Computed values

r2SCAN run on Au3AsS3 (R3c, #161) (remark: doubtful: it includes the strain energy of another functional's geometry) finished: formation energy from the elements = -0.1 eV atom⁻¹